1. amorphous Si3N4 with 4.3 NH2 and 4.3 NH per nm², carrying the product of N-H* + MoO2(acac)2 → N-MoO2(acac)* + Hacac, reaction MoO2(acac)* + H2 → MoHO2* + Hacac, slab cell with a surface area of 2.33 nm²: r2SCAN+rVV10 (remark: not checked against measurements; its edge-sharing tetrahedra may be unusually reactive; one patch of a glass that a learned potential made; the precursor's own reaction is doubtful; the reference surface relaxed to a lower form; the slab has a lower form) activation energy from the adsorbed state 1.37 eV, apparent barrier (transition state vs. separated reactants) 1.31 eV, energy change of reaction from isolated reactants to adsorbed products 1.00 eV, ΔE<sub>r</sub> for non-interacting reactants going to non-interacting products 1.42 eV, ΔE<sub>des</sub> (gaseous product) 0.43 eV
2. amorphous Al<sub>2</sub>O<sub>3</sub> (7.2 OH·nm⁻²) following chemisorption of Ru(chd)(CO)<sub>3</sub> as Ru(chd)(CO)<sub>2</sub>* + CO, reaction Ru(chd)(CO)2* + H2 → Ru(chd)(CO)(H2)* + CO, slab cell with a surface area of 1.11 nm²: optB88-vdW//r2SCAN+rVV10 (remark: not checked against measurements; one patch of a glass that a learned potential made; the ligand could probably leave far faster unaided; the slab has a lower form) activation energy from the adsorbed state 1.82 eV, apparent barrier (transition state vs. separated reactants) 1.69 eV
3. amorphous WO<sub>3</sub>, OH coverage 4.1 nm⁻² (native WOx model), reaction MoO2(acac)2 → MoO2(acac)* + acac* (MoO2(acac)2 = bis(acetylacetonato)dioxomolybdenum), slab cell with a surface area of 1.46 nm²: HSE06-D3(BJ)//r2SCAN+rVV10 (remark: r2SCAN+rVV10 missed its lab check on barriers; a higher saddle may lie on the way; an approximate top, which may be no true saddle; one patch of a glass that a learned potential made) activation energy from the adsorbed state 0.75 eV, apparent barrier (transition state vs. separated reactants) -0.74 eV
4. clean copper (111) surface, reaction Hf(MeCp)2Me2 → Hf(MeCp)2Me* + Me* (Hf(MeCp)2Me2 = dimethylbis(methylcyclopentadienyl)hafnium), slab cell with a surface area of 1.48 nm²: RPBE//r2SCAN+rVV10 (remark: r2SCAN+rVV10 missed its lab check on barriers) activation energy from the adsorbed state 1.54 eV, apparent barrier (transition state vs. separated reactants) 2.17 eV
5. clean (100)-oriented TiN surface, reaction [C5H4N]* + Mo(cht)(CO)3 → [C5H4N]Mo(cht)(CO)2* + CO (Mo(cht)(CO)3 = tricarbonyl(cycloheptatriene)molybdenum) at a full inhibitor layer of pyridine (bound by pyridine → C5H4N* + ½ H2; 4.5 per nm²), slab cell with a surface area of 1.78 nm²: r2SCAN+rVV10 (remark: not checked against measurements; from a constrained structure, not a true saddle; its electronic state is in doubt) activation energy from the adsorbed state 5.66 eV
6. α-cristobalite SiO2(101) with 4.9 Cl per nm², reaction Cl* + HfCp(NMe2)3 → NMe2* + Hf(C5H5)Cl(NMe2)2 (HfCp(NMe2)3 = (cyclopentadienyl)tris(dimethylamido)hafnium), 1.63 nm² cell: rev-vdW-DF2//r2SCAN+rVV10 (remark: r2SCAN+rVV10 missed its lab check on barriers; a lower path may exist) activation energy from the adsorbed state 0.94 eV, apparent barrier (transition state vs. separated reactants) 0.38 eV
7. clean cobalt (0001) surface, reaction CoCp(CO)2 → Co(C5H5)(CO)* + CO* (CoCp(CO)2 = dicarbonyl(cyclopentadienyl)cobalt), slab cell with a surface area of 0.84 nm²: r2SCAN+rVV10 (remark: this method missed its lab check on barriers) activation energy from the adsorbed state 0.20 eV, apparent barrier (transition state vs. separated reactants) -2.52 eV
8. Si(100)-2×1:H, with a single H on every dimer atom, reaction Si-H* + MoO2(acac)2 → Si-MoO2(acac)* + Hacac (MoO2(acac)2 = bis(acetylacetonato)dioxomolybdenum), slab cell with a surface area of 2.36 nm²: r2SCAN+rVV10 (remark: this method missed its lab check on barriers) activation energy from the adsorbed state 2.12 eV, apparent barrier (transition state vs. separated reactants) 1.34 eV
9. bare cubic TaN(100), distorted, reaction Mo(C6H6)2 → Mo(C6H6)* + C6H6*, 1.54 nm² cell: rev-vdW-DF2//r2SCAN+rVV10 (remark: r2SCAN+rVV10 missed its lab check on barriers; a lower, reacted state exists; a structure isn't fully relaxed; from a constrained structure, not a true saddle; its electronic state is in doubt; the ideal slab's distortion is peculiar to this cell) activation energy from the adsorbed state -0.05 eV
10. bare Pt(111), reaction Ru(acac)3 → C15H20O6Ru* + H* (by C-H scission; Ru(acac)3 = tris(acetylacetonato)ruthenium), 1.67 nm² cell: rev-vdW-DF2//r2SCAN+rVV10 (remark: r2SCAN+rVV10 missed its lab check on barriers; its electronic state is in doubt; the adsorbed molecule has a nearly broken bond) activation energy from the adsorbed state 1.25 eV
11. clean tungsten (110) surface, reaction C3H9Si* → CH3* + C2H6Si* at a full inhibitor layer of chlorotrimethylsilane (bound by SiMe3Cl → SiC3H9* + Cl*; 2.0 per nm²), slab cell with a surface area of 1.48 nm²: r2SCAN+rVV10 (remark: this method missed its lab check on layers' densities and losses) reaction barrier 0.70 eV
12. SiC (4H polytype, (0001) surface, one H bound to each top Si), reaction Si-H* + HfCp(NMe2)3 → Si-Hf(C5H5)(NMe2)2* + HNMe2 (HfCp(NMe2)3 = (cyclopentadienyl)tris(dimethylamido)hafnium), slab cell with a surface area of 0.98 nm²: rev-vdW-DF2//r2SCAN+rVV10 (remark: r2SCAN+rVV10 missed its lab check on barriers; from a constrained structure, not a true saddle; on the hexagonally stacked one of this polytype's two terraces) activation energy from the adsorbed state 1.74 eV, apparent barrier (transition state vs. separated reactants) 1.16 eV